Calculated properties

GGA-PBEsol run on Ir3Si2 in P-3m1, dilute limit of V doping finished: heat of solution of V = -0.48 eV, heat of solution of V at saturation = 1.09 eV, change of volume by one atom of V = 1.9 Å³
r²SCAN run on Hf6C2N3 in P-31m, dilute limit of V doping finished: heat of solution of V = 1.34 eV, heat of solution of V at saturation = 1.48 eV, change of volume by one atom of V = -6.1 Å³
r²SCAN run on Ta3W in Immm, dilute V solute finished: heat of solution of V = 0.11 eV, heat of solution of V at saturation = 0.37 eV, change of volume by one atom of V = -1.1 Å³
r²SCAN run on D022 NbGa3, dilute limit of V doping finished: heat of solution of V = -0.68 eV, heat of solution of V at saturation = 0.38 eV, change of volume by one atom of V = -4.6 Å³, binding energy of V with a vacancy = -0.02 eV
r²SCAN run on Hf4C3N in R-3m, dilute limit of V doping finished: heat of solution of V = -0.19 eV, heat of solution of V at saturation = 1.02 eV, change of volume by one atom of V = -4.1 Å³
r²SCAN run on Ta4NbC4 in I4/m, dilute limit of V doping finished: heat of solution of V = -0.35 eV, heat of solution of V at saturation = 0.22 eV, change of volume by one atom of V = -2.6 Å³
r²SCAN run on Hf3TiN in C2/m, dilute limit of V doping finished: heat of solution of V = 0.41 eV, heat of solution of V at saturation = 0.41 eV, change of volume by one atom of V = -2.7 Å³
r²SCAN run on W3Mo in Fm-3m, dilute limit of V doping finished: heat of solution of V = -0.54 eV, heat of solution of V at saturation = -0.06 eV, change of volume by one atom of V = -2.6 Å³
r²SCAN run on YZr2N3 in I4/mmm, dilute limit of V doping finished: heat of solution of V = -0.81 eV, heat of solution of V at saturation = 0.42 eV, change of volume by one atom of V = -9.2 Å³
r²SCAN run on Fe5Co4 in I4/mmm, dilute V solute finished: heat of solution of V = -0.05 eV, heat of solution of V at saturation = 0.11 eV, change of volume by one atom of V = 2.5 Å³